{"formula": "IrSbTe", "sg": "P213", "xc": "DFT-LDA", "formation energy [eV per atom]": -0.31}
{"formula": "HfSbTe", "sg": "C2/m", "case": "neutral Hf vacancy, 30-atom cell, from the pure elements", "xc": "PET-OMAD-S (machine-learned potential)", "formation energy [eV]": 2.93}
{"formula": "monoclinic Ga2AgSc8", "sg": "C2/m", "case": "neutral V_Sc (13-fold site), 33-atom cell", "xc": "HISS", "remark": "doubtful: a label or description may not fit the structure that was computed", "density of states within about 0.4 eV of the Fermi level [states/eV per atom]": 0.718}
{"formula": "orthorhombic Al12W2NbTi", "sg": "Pmmm", "xc": "GGA-PBEsol", "density of states within about 0.4 eV of the Fermi level [states/eV per atom]": 0.360}
{"formula": "tetragonal SnGa2La5", "sg": "I4/mcm", "case": "neutral Sn_La (6-fold site), 32-atom cell", "xc": "HSE06 hybrid DFT", "density of states within about 0.4 eV of the Fermi level [states/eV per atom]": 0.650}
{"formula": "tetragonal Au4TiMg", "sg": "P4/mmm", "xc": "PET-OMAD-S (machine-learned potential)", "lowest optical phonon at the zone centre (negative if imaginary) [cm⁻¹]": 62.97}
{"formula": "orthorhombic Cd5S2Te3", "sg": "Imm2", "xc": "GGA-PBEsol", "elastic Debye temperature [K]": 178.1}
{"formula": "triclinic GaTaOBr3Cl", "sg": "P1", "xc": "r2SCAN+rVV10", "hole mass (harmonic mean over directions) [m_e]": 0.742}
{"formula": "tetragonal WNbO4(110) slab", "sg": "I4_1md", "case": "4.9 Å film", "xc": "HISS", "density of states within about 0.2 eV of the Fermi level [states/eV per atom]": 0.077}
{"formula": "monoclinic Ni2Pt4Fe3", "sg": "C2/m", "xc": "SevenNet-0 (machine-learned potential)", "shear modulus (Hill average) [GPa]": 42.44, "Young's modulus (Hill average) [GPa]": 118.8, "Poisson's ratio (Hill average)": 0.399, "longitudinal speed of sound in a polycrystal [km/s]": 4.144, "transverse speed of sound in a polycrystal [km/s]": 1.697, "elastic Debye temperature [K]": 241.1}
{"formula": "tetragonal In3Os", "sg": "P4_2/mnm", "xc": "AM05", "volume [Å³ per atom]": 22.3}
{"formula": "In2Te5", "sg": "C2/m", "case": "sheet, 2 layers", "xc": "r2SCAN+D3(BJ)-ATM", "ionization energy [eV]": 5.12}
{"formula": "orthorhombic Au3LaSr(001) slab", "sg": "Cmcm", "case": "6.9 Å film", "xc": "HSEsol", "remark": "doubtful: it includes the strain energy of another functional's geometry", "surface energy [J/m²]": 0.93}
{"formula": "rhombohedral GaCo3Mg2", "sg": "R-3m", "case": "neutral Mg_Ga, 24-atom cell", "xc": "r2SCAN meta-GGA", "density of states within about 0.4 eV of the Fermi level [states/eV per atom]": 0.461, "spin polarisation near the Fermi level [%]": -26.82, "net spin moment of the cell [μB]": 16.42, "largest spin moment on one atom [μB]": 1.594}
{"formula": "monoclinic TiBaO3(110) slab", "sg": "C2/c", "case": "15.1 Å film", "xc": "HSE06 hybrid DFT", "electron affinity [eV]": 1.25, "expt.": "TiBaO3 (phase not stated): electron affinity 3.82 eV (conduction band minimum relative to vacuum)"}
{"formula": "tetragonal Nb3Si2", "sg": "P4/mbm", "case": "Li_Si, 4.17% Li", "xc": "GGA-PBEsol", "density of states within about 0.4 eV of the Fermi level [states/eV per atom]": 0.535}
{"formula": "LaRhPF", "sg": "P4/nmm", "xc": "r2SCAN+SOC", "remark": "doubtful: it includes the strain energy of another functional's geometry", "formation energy [eV per atom]": -2.36}
{"formula": "tetragonal WGe2(101) slab", "sg": "I4/mmm", "case": "9.2 Å film", "xc": "r2SCAN meta-GGA", "mean distance to the nearest neighbour [Å]": 2.637, "distance between the film's outermost nuclei [Å]": 8.166, "shortest distance between two atoms [Å]": 2.612}
{"formula": "GaIn3TeSe3", "case": "2D slab", "xc": "vdW-DF-cx", "remark": "doubtful: it includes the strain energy of another functional's geometry", "formation energy [eV per atom]": -0.35}
{"formula": "tetragonal PdPtSi", "sg": "P4/nmm", "xc": "r2SCAN meta-GGA", "density of states within about 0.4 eV of the Fermi level [states/eV per atom]": 0.206}
{"formula": "tetragonal PH4I", "sg": "P4/nmm", "case": "As_P, 1 in 8", "xc": "r2SCAN+D3(BJ)", "lattice constant a [Å]": 6.279, "lattice constant c [Å]": 4.625, "mean distance from the doped site to its 4 nearest neighbours [Å]": 1.496, "change in volume per atom [%]": 0.670}
{"formula": "TaO2F", "sg": "Imma", "case": "Ti substituting for Ta, 1 in 8", "xc": "GGA-PBEsol", "remark": "doubtful", "net spin moment of the cell [μB]": 0.333, "largest spin moment on one atom [μB]": 0.053}
{"formula": "Ga4Al3As4Sb3", "sg": "P1", "xc": "r2SCAN meta-GGA", "lattice constant a [Å]": 4.165, "lattice constant b [Å]": 9.281, "lattice constant c [Å]": 10.18}
{"formula": "ZrSe5", "sg": "Cmcm", "case": "sheet, 1 layer", "xc": "PET-OMAD-S+D3(BJ) (machine-learned potential)", "formation energy [eV per atom]": -0.56}